Crystal, Space group, System, Functional, Remark, Substitution energy E_sub [eV]
ordered MoAs0.75P0.25, Pm, "point defect Sb_{As} (site 1 of 3), 1 in 12", BEEF-vdW, doubtful: it includes the strain energy of another functional's geometry, 1.11
Al6Ru, Cmcm, "point defect Co_{Ru}, 1 in 4", PET-OMat-S (machine-learned potential), -, 0.76
InBa5Si2, Fmmm, "point defect Cd_{In}, 1 in 4", mBEEF, doubtful: it includes the strain energy of another functional's geometry, 0.47
Cs2PoI6, Fm-3m, "point defect Hf_{Po}, 1 in 4", DFT (PBEsol), -, -3.46
NiCo2PdGe2, P3m1, "point defect Pt_{Ni}, 1 in 6", optB88-vdW, doubtful: it includes the strain energy of another functional's geometry, 0.17
ordered W0.75Mo0.25S0.5Te1.5, Pmm2, "point defect Sb_{W} (site 3 of 3), 1 in 6", DFT (r2SCAN), doubtful: it includes the strain energy of another functional's geometry, 2.84
W2V5Ti, I4/mmm, "point defect Hf_{Ti}, 1 in 4", SevenNet-0 (machine-learned potential), -, 0.80
Ni2AuZn, P4/mmm, "Hg substituting for Zn, 1 in 8", GAM, doubtful: it includes the strain energy of another functional's geometry, 1.48
Al2Ga4P3Sb3, Pm, "point defect Si_{Ga} (next to 1 P and 3 Sb), 1 in 8", hybrid DFT (HSE06), doubtful, 1.40
ordered Cd0.25Hg0.25Zn0.5Se, Pmm2, "point defect In_{Hg}, 1 in 4", DFT (PBEsol), -, 0.08
Al5Au5Sr2, Pmmm, "point defect Ag_{Au} (next to 6 Al), 1 in 10", DFT (PBEsol), -, 0.67
AlZn7, Fm-3m, "point defect Si_{Al}, 1 in 4", hybrid DFT (HSE06), doubtful, 0.72
HfCrCN, P4/mmm, "point defect Pb_{Hf}, 1 in 8", MACE-MPA-0 (machine-learned potential), -, 7.34
In2HgSe2Te2, C2, "point defect Zn_{In} (site 1 of 2), 1 in 10", PBEsol+D3, doubtful: it includes the strain energy of another functional's geometry, 0.93
ferroelectric LiTaO3, R3c, "Ba substituting for Ta, 1 in 8", DFT (PBEsol), doubtful: two programs disagree under PBEsol, 9.70
Cu6Zn3Sn3S8Se4, Cm, "Cd substituting for Zn (site 1 of 3), 1 in 6", PET-OMat-S (machine-learned potential), -, 0.37